First-principles data

When a Si atom (in Cl5Si2; bonded to 2 Cl and Si, and to Si of the surface) of reacted Si2Cl6 (split into Cl5Si2 (on Si) and Cl (on Si)) on p(2×2) asymmetric-dimer reconstruction of clean Si(100) (coverage = 0.85/nm2) is calculated with PBEsol ΔSCF on r2SCAN+rVV10 geometries (remark: not checked against measurements; other products may be lower), the ΔBE(Si 2p3/2) vs. Si bonded to 3 Cl and Si in Si2Cl6(g) is -2.45 eV.

We ran r2SCAN+rVV10 on the etch step (*N)2SiF2 + HF(g) + H2O(g) → (*N)SiF3 + *NH + H2O(g) (HF breaking the Si-N back bond, with H2O as the proton's relay; once the site has reacted with 1 HF) on a-Si3N4 surface at coverages of 4.3 nm⁻² for NH2 and 4.3 nm⁻² for NH (1.16 nm² slab cell, reaction at the Si with starting bonds of 1.59 and 1.61 Å to F and 1.73 and 1.75 Å to N, of which the 1.73 Å one is cleaved) (remark: one patch of a glass that a learned potential made; one site of one small amorphous model; the surface is metastable, as it has a lower form) and found that its barrier ZPE correction (referenced to the adsorbed initial state) is -0.02 eV, its change in zero-point energy from the separated reactants to the transition state is 0.17 eV and its zero-point vibrational energy (ZPVE) correction to the coadsorption energy of the two unreacted molecules is 0.19 eV.

When the CoH adsorbate on the Al/Co-terminated CoAl(110) facet is calculated with rev-vdW-DF2, the Bader net charge Q_ads is -0.64 e, the adsorption-induced work function change at a coverage of one adsorbate per 0.91 nm² is -0.32 eV and the highest harmonic wavenumber of the adsorbate is 1590 1/cm.

We ran RPBE//rev-vdW-DF2 on surface-bound Si(CH3)2(OC(CF3)(CHC(CF3)(O))) on Ru(0001) (remark: the same calculation in rev-vdW-DF2 missed its lab check) and found that its formation energy referenced to gas-phase CH4, SiH4, H2O, HF and H2 is 11.43 eV.

When the gas-phase reaction Ni(CO)3(NMe3) → Ni(CO)2(NMe3) + CO is calculated with a collision-limit estimate on r2SCAN-D4//PBE0-D3(BJ) (remark: not checked against measurements), the upper limit of log10 k∞ (k∞ in s⁻¹) at 200 °C is 3.5, the upper limit of log10 k∞ (k∞ in s⁻¹) at 300 °C is 6.2 and the upper limit of log10 k∞ (k∞ in s⁻¹) at 400 °C is 8.1.

When a surface Ti atom (bonded to H and 5 N; 0.1 Å above the adsorbate-free surface's top heavy atom) beside reacted HBr (split into Br (on Ti) and H (on Ti)) on bare TiN(100) (coverage 0.86 per nm²) is calculated with r2SCAN ΔSCF on r2SCAN+rVV10 geometries (remark: its lab check passed, but had no case like this; other products may be lower), the ΔBE(Ti 2p3/2) vs. the substrate peak is 0.29 eV, the initial-state contribution to the Ti 2p3/2 core-level shift relative to the substrate peak is 0.21 eV and the core-hole screening contribution to the Ti 2p3/2 BE shift relative to the substrate signal is 0.08 eV.

When the O-site N dopant in amorphous InGaZnO (In/Ga/Zn = 1/1/4) (at an O site with original Zn–O bonds of 1.97 and 1.97 Å and In–O bonds of 2.08 and 2.48 Å) is calculated with HSE06 (relaxed in HSE06) (remark: a learned potential made the glass; not checked against measurements, and a related check on crystals missed; one site in one model), the (+/0) donor level below the conduction band is 0.55 eV, the (0/−) acceptor level below the conduction band is 0.88 eV, the (+/−) transition level above the valence band is 1.71 eV, the (+/0) donor level above the valence band is 1.88 eV and the (0/−) acceptor level above the valence band is 1.54 eV.

We ran r2SCAN with HSE06 band edges on a substitutional nitrogen impurity at the oxygen site (N(O)) in tetragonal hafnium(IV) oxide (P4_2/nmc) (remark: a further charge may be stable; this method missed its lab check) and found that its maximum stable charge state is 5 e and its lower end of the stable charge-state range is -1 e.

When a free-standing (011) slab of monoclinic (P21/c) ZrO2 with 8 cation layers (adsorbate density 3 H2O/38 Å² on each face) is calculated with PBEsol on r2SCAN+rVV10 geometries (remark: not checked against measurements), the relative energy ΔE taking the bulk m-phase (P21/c) and isolated H2O at 0 K as zero is -75.4 meV per cation.

When gaseous MoO(OiPr)4 is calculated with PBE0-D3(BJ), the permanent electric dipole moment is 3.33 D, the energy of the highest occupied molecular orbital is -7.74 eV, the computed HOMO–LUMO gap is 5.18 eV, the zero-point vibrational energy is 1041.2 kJ/mol, the S° at T = 298 K is 686 J/(mol K) and the harmonic ν̃ of the most intense IR band is 1010 1/cm.

We ran r2SCAN meta-GGA on a Zn atom (neighbours O at 1.90, 1.96, 1.98 and 2.06 Å; nearest metal Zn at 3.00 Å; 2.45 Å from the defect) at an O vacancy holding two H (charge +1; as unbonded H and H on metal; the missing O was bonded to 3 Ga; nearest metals Ga at 1.7 Å, Ga at 2.1 Å, Ga at 2.5 Å, Ga at 3.0 Å and Ga at 3.4 Å) in amorphous Ga-Zn oxide (Ga:Zn = 5:1) (remark: a learned potential made the glass; this form is never the stable one in HSE06) and found that its s-orbital spin population in the atom's PAW sphere is -0.004 electrons, its on-site p spin magnetisation within the PAW radius is -0.003 electrons and its atomic d spin population ρd within the PAW radius is 0.005 electrons.

When the band of the Si-O stretch of OH bonded to Si (mixed with the motion of the slab's own bonds; 2 modes per cell) at the reacting site before the step Hf-O-H* + SiCl4 → Hf-O-SiCl3* + HCl (earlier: HfCl4 binds at O-H and loses Cl as HCl, then H2O replaces the grafted group's Cl with OH, releasing HCl (three times)) on α-cristobalite SiO2(101) with 4.9 single silanols per nm² (1.6 nm² cell) is calculated with DFT (PBEsol) (remark: not checked against measurements; rough, from few k-points), the in-plane infrared intensity Ix + Iy per cell is 180 km/mol.

We ran PBE0-D3(BJ)//ωB97X-D3(BJ) on gaseous ReF2 (name: rhenium difluoride) (remark: not checked against measurements) and found that its vertical IP is 9.93 eV, its adiabatic ionization energy is 9.12 eV, its vertical electron affinity (VEA) is 1.70 eV, its EA_ad is 1.71 eV and its E(neutral) − E(anion) at the anion's equilibrium geometry is 1.82 eV.

When the reaction N(CH3)2* + N2H4* → HN(CH3)2* + NH2NH* on N-terminated ε-TaN(10-11) is calculated with harmonic transition-state theory on optB88-vdW//rev-vdW-DF2 (remark: the same calculation in rev-vdW-DF2 missed its lab check on barriers), the common logarithm of the rate constant of the forward reaction in s⁻¹ per site, at 200 °C and unit coverages is 9.9, the common logarithm of the rate constant of the forward reaction in s⁻¹ per site, at 300 °C and unit coverages is 10.3, the common logarithm of the rate constant of the forward reaction in s⁻¹ per site, at 400 °C and unit coverages is 10.7 and the log10 of the reverse rate coefficient in s⁻¹ per surface site at 300 °C, for unit coverages of the reacting species is 5.5.

When the initial uptake of tetrakis(dimethylamido)molybdenum after the inhibitor acetylacetone (enol) (100 Pa; a layer with a one-molecule gap in each cell wherever it stays) on Mo(110) (bare) against a-Si3N4 terminated by NH2 at 4.3 per nm² and NH at 4.3 per nm² (precursor pressure of 10 Pa) is calculated with transition-state theory on rev-vdW-DF2//r2SCAN+rVV10 (no better than guessing on published processes) (remark: this method missed its lab check on sticking probabilities; first steps on ideal surfaces, not a film's selectivity; one patch of a glass that a learned potential made; the reference surface relaxed to a lower form; the slab has a lower form; this approach missed its lab check on selectivity; uptake on Mo(110) may be too high), the log10 of the ratio of the uptake rate on Mo(110) to that on Si3N4 at 150 °C is -3.5, the log10 of the ratio of the uptake rate on Mo(110) to that on Si3N4 at 250 °C is -3.3 and the log10 of the ratio of the uptake rate on Mo(110) to that on Si3N4 at 350 °C is -3.2.

We ran r2SCAN ΔSCF on a hydrogen interstitial complexed with a titanium monovacancy (H(i)–V(Ti)) in anatase (titanium(IV) oxide) (charge -3, atom: Ti with 6 O at 1.81 to 2.17 Å, 2.9 Å from the defect) (remark: such values missed their lab check, which had only other elements) and found that its Ti 2p binding energy shift with respect to the pristine bulk is -0.68 eV, its initial-state Ti 2p binding-energy shift with respect to the pristine crystal is -0.81 eV and its ΔEB(Ti 2p) due to final-state effects (vs. the pristine host) is 0.13 eV.

We ran r2SCAN meta-GGA on an O vacancy (charge +1; the missing O was bonded to 2 Ga and 1 Zn; nearest metals Ga at 1.8 Å, Zn at 2.0 Å, Ga at 2.6 Å, Ga at 3.0 Å and Zn at 3.5 Å) in amorphous InGaZnO4 cooled from the melt at 3 K/ps (remark: not checked against measurements; a learned potential made the glass; this form is never the stable one in HSE06) and found that its RMS field spread σB of the whole In, Ga and H EPR hyperfine pattern about its center of gravity is 105.6 mT, its root-mean-square width of the entire electron spin resonance spectrum arising from indium, gallium and hydrogen hyperfine interactions (neglecting the nucleus that broadens it most) is 6.8 mT and its participation ratio (PR) of the spin density as a fraction of a roughly 170-atom cell is 0.030.

We ran CCSD(T) with measured sublimation enthalpies and rev-vdW-DF2's formation energy of the solid on the reaction Mo(N(CH3)2)4(g) + 4 SiH3Cl(g) → MoSi2(s) + 4 CH3NCH2(g) + 2 SiCl2(g) + 8 H2(g) and found that its reaction enthalpy ΔH at T = 298 K is 2.92 eV.

We ran PBE0-D3(BJ) on the gas-phase reaction As(NHMe)3 → AsH(NHMe)2 + HN=CH2 (remark: not checked against measurements) and found that its one-step enthalpy of the transition state relative to the reactants at 298 K is 204.7 kJ/mol and its Δ‡S (one step, 298 K, 1 bar) is -3 J/(mol K).

We ran HSE06 on r2SCAN geometries on an O vacancy holding one H (charge 0; as H on metal; the missing O was bonded to 1 In and 2 Ga; nearest metals Ga at 1.9 Å, In at 2.1 Å, Ga at 2.6 Å, Zn at 2.7 Å and In at 3.3 Å) in amorphous 1:2:1 indium-gallium-zinc oxide (remark: not checked against measurements; a learned potential made the glass; this form is never the stable one in HSE06) and found that its RMS field spread σB of the whole In, Ga and H EPR hyperfine pattern about its center of gravity is 238.7 mT, its root-mean-square width of the entire electron spin resonance spectrum arising from indium, gallium and hydrogen hyperfine interactions (neglecting the nucleus that broadens it most) is 24.6 mT and its participation ratio (PR) of the spin density as a fraction of a roughly 170-atom cell is 0.038.

When N on O's site next to a vacancy of O in α-Al2O3 (R-3c) (in its lowest form at each charge) is calculated with HSE06 hybrid DFT (remark: not checked against measurements), the relaxation volume ΔV_rel of the 0 charge state is 2.6 Å³.

We ran r2SCAN+rVV10 on the short-circuited TaN(111)/wz-Al0.67Sc0.33N(0001)/TaN(111) heterostructure with each electrode terminated by its N plane (single-domain ordered alloy film of 8 cation planes, less abundant cation in zigzag chains, atomically sharp contacts to rock-salt TaN strained to the film, first plane at the interface P points away from) (remark: not checked against measurements; the electrode is strained by up to 5.4%; an electrode reconstructed) and found that its polar cation–anion offset (out of plane, cation plane no. 1) is 0.44 Å, its polar cation–anion offset (out of plane, cation plane no. 2) is 0.51 Å, its polar cation–anion offset (out of plane, cation plane no. 3) is 0.51 Å, its polar cation–anion offset (out of plane, cation plane no. 4) is 0.51 Å, its polar cation–anion offset (out of plane, cation plane no. 5) is 0.51 Å and its polar cation–anion offset (out of plane, cation plane no. 6) is 0.51 Å.

We ran r2SCAN+rVV10 on a free-standing (010) slab of monoclinic (P21/c) Hf0.5Zr0.5O2 with 6 cation layers (alternating planes of hafnium and zirconium, 1 by 2 cell, pristine surfaces) (remark: not checked against measurements; the k-mesh can miss a band edge) and found that its bulk-referenced electron affinity (average of the two surfaces) is 3.90 eV.

We ran DD-r2SCAN + one-dimensional multiphonon theory with HSE06 coupling on a substitutional rhodium impurity at the gallium site (Rh(Ga)) in gallium mononitride (spin magnetic moments of 0 and 1 μB in charge states +2 and +1, respectively) (remark: such values missed their lab check badly, and real capture can be far faster) and found that its direct NMP hole capture cross section, 300 K, charge state +1 is 9e-18 cm².